Calculated properties

Q: What does r2SCAN give for La<sub>8</sub>Ag<sub>2</sub>Sn in C2/m, #12?
A: The ρλ along the worst axis is 36.4 ×10⁻¹⁶ Ω m².

Q: What does r2SCAN give for V<sub>5</sub>Re<sub>4</sub> in I4/mmm, #139?
A: The ρλ along the worst axis is 10.4 ×10⁻¹⁶ Ω m².

Task: estimate the r2SCAN result for Ru<sub>3</sub>Ir in Pmmn, #59.
Answer: ρλ along the worst axis 6.13 ×10⁻¹⁶ Ω m²

Q: What does r2SCAN give for YAuAl<sub>4</sub>Si<sub>2</sub> in R-3m, #166?
A: The ρλ along the worst axis is 93.0 ×10⁻¹⁶ Ω m².

Q: What does r2SCAN give for ScZr<sub>2</sub>TaC<sub>4</sub> in P2/m, #10?
A: The ρλ along the worst axis is 29.6 ×10⁻¹⁶ Ω m².

Q: What does r2SCAN give for Ca<sub>3</sub>Zn<sub>2</sub>In in Cmmm, #65?
A: The ρλ along the worst axis is 14.2 ×10⁻¹⁶ Ω m².

Task: estimate the r2SCAN result for Mg<sub>3</sub>In<sub>3</sub>Sn<sub>2</sub> in Pmmm, #47.
Answer: ρλ along the worst axis 11.2 ×10⁻¹⁶ Ω m²

Q: What does r2SCAN give for MgIrAl in P-62m, #189?
A: The ρλ along the worst axis is 18.1 ×10⁻¹⁶ Ω m².

Task: estimate the r2SCAN result for CuAg<sub>7</sub> in R-3m, #166.
Answer: ρλ along the worst axis 10.7 ×10⁻¹⁶ Ω m²

Task: estimate the r2SCAN result for Y<sub>2</sub>PtAuGa<sub>4</sub> in Amm2, #38.
Answer: ρλ along the worst axis 38.5 ×10⁻¹⁶ Ω m²

Q: What does r2SCAN give for BaSr<sub>2</sub>RhIn in P4/mmm, #123?
A: The ρλ along the worst axis is 36.9 ×10⁻¹⁶ Ω m² and the transport spin polarisation is -9 %.

Q: What does r2SCAN give for Ir2ZrAl in I4/mmm?
A: The ρλ along the worst axis is 227 ×10⁻¹⁶ Ω m².

Q: What does r2SCAN give for Cu5Au7 in C2/m?
A: The ρλ along the worst axis is 11.2 ×10⁻¹⁶ Ω m².

Q: What does r2SCAN give for Ca<sub>6</sub>MgIn in I4/mmm, #139?
A: The ρλ along the worst axis is 22.3 ×10⁻¹⁶ Ω m².

Task: estimate the r2SCAN result for Sr<sub>2</sub>Zn<sub>3</sub>Al<sub>2</sub> in C2/m, #12.
Answer: ρλ along the worst axis 29.5 ×10⁻¹⁶ Ω m²

Task: estimate the r2SCAN result for Mg<sub>3</sub>Ag<sub>4</sub>Zn<sub>4</sub> in I4/mmm, #139.
Answer: ρλ along the worst axis 13.1 ×10⁻¹⁶ Ω m²